Computed values

Formula, System, Theory, Remark, Result
o-Hf0.5Zr0.5O2(100) on a-SiO2, Hf atom (bonded to 6 O at 2.02 to 2.16 Å; 2.4 Å from the defect's centre; 3.9 Å into the orthorhombic Hf0.5Zr0.5O2 from the interface) at an O vacancy (charge +2; 4.5 Å into the orthorhombic Hf0.5Zr0.5O2 from the interface) in a stack, PBEsol ΔSCF on HSE06 geometries, atoms' shifts narrowly missed their lab check; one small model of the interface; the alloy is an ordered stand-in; includes a wider rearrangement of the stack; the frozen core made Hf's shifts 21% too large in test molecules, "EB(Hf 4f, with defect) − EB(Hf 4f, same atom without defect) 0.33 eV; ΔEB^initial(Hf 4f) vs. the same atom without the defect 0.34 eV; core-hole screening contribution to the Hf 4f shift with respect to the same atom in the absence of the defect -0.01 eV"
zircon-type HfSiO4, "B incorporated on the Si sublattice neighboring an O vacancy, charge +1, atom: Hf with 7 O at 1.99 to 2.26 Å, 2.3 Å from the defect", r²SCAN ΔSCF, "such values missed their lab check, which had only other elements; the frozen core may make Hf's shifts 10 to 20% too large", Hf 4f XPS chemical shift relative to the defect-free host 0.60 eV; initial-state Hf 4f binding-energy shift with respect to the pristine crystal 0.60 eV; core-hole screening component of the hafnium 4f XPS chemical shift vs. the defect-free crystal 0.00 eV